Computed values

## CHf$_3$Sb [Cmcm], B replacing C (BC), 1 out of 6
GGA-PBEsol results
energy of substitution: 0.69 eV

## BaSi$_2$ [P6/mmm], Fe replacing Si (FeSi), 1 out of 24
r2SCAN+rVV10 results
energy of substitution: 0.00 eV

## Cu$_2$SSiTe$_3$Zn [Cm], Ga replacing Zn (GaZn), 1 out of 4
PET-OMAD-S+D3(BJ) (machine-learned potential) results
energy of substitution: 0.59 eV

## Al4Zr2C5 [R-3m], Ag substituting for Zr, 1 in 6
PET-OMAD-S (machine-learned potential) results
energy of substitution: 6.35 eV

## Pd$_4$RhTi$_5$ [P4/mmm], W replacing Ti (WTi) (site 3 of 3), 1 out of 20
r2SCAN+SOC results
remark: doubtful: it includes the strain energy of another functional's geometry
energy of substitution: 1.53 eV

## BaSc$_2$Te$_4$ [Cmcm], Cd replacing Sc (CdSc), 1 out of 8
r2SCAN+rVV10 results
energy of substitution: 3.34 eV

## La$_3$NOS$_2$ [C2/m], Br replacing S (BrS) (6-fold site), 1 out of 8
HSE06 hybrid DFT results
remark: doubtful: it includes the strain energy of another functional's geometry
energy of substitution: 1.23 eV

## L12 AgPt$_3$, vanadium replacing Ag, 1 out of 8
SevenNet-0 (machine-learned potential) results
energy of substitution: -2.44 eV

## WSi4C5 [P3m1], B substituting for Si (site 2 of 4), 1 in 16
GGA-PBEsol results
energy of substitution: 1.82 eV

## D022 Al$_3$V, Ca replacing vanadium (Ca$_{V}$), 1 out of 9
r2SCAN meta-GGA results
energy of substitution: 2.57 eV

## AlCo$_5$NbTi [P4/mmm], Zr replacing Ti (ZrTi), 1 out of 4
r2SCAN+rVV10 results
energy of substitution: 1.01 eV

## AgAl$_4$Co$_2$ [R3m], Pt replacing Co (PtCo) (3-fold site), 1 out of 8
DFT-LDA results
remark: doubtful: it includes the strain energy of another functional's geometry
energy of substitution: -1.36 eV

## ordered Si$_{0.5}$Ge$_{0.5}$ [P-6m2], Sn replacing Ge (SnGe) (site 1 of 3), 1 out of 24
DFT-LDA results
remark: doubtful: it includes the strain energy of another functional's geometry
energy of substitution: 0.44 eV

## Ti3C2Si [P63/mmc], S substituting for C, 1 in 16
DFT-LDA results
remark: doubtful: it includes the strain energy of another functional's geometry
energy of substitution: -0.14 eV

## PtScY [P31m], Hf replacing Y (HfY), 1 out of 9
optB88-vdW results
remark: doubtful: it includes the strain energy of another functional's geometry
energy of substitution: 0.61 eV

## Al$_2$C$_3$Ta$_2$Ti$_3$ [R3m], Zn replacing Al (ZnAl) (next to 6 Al, 3 Ta and 3 Ti), 1 out of 8
r2SCAN+SOC results
remark: doubtful: it includes the strain energy of another functional's geometry
energy of substitution: 0.66 eV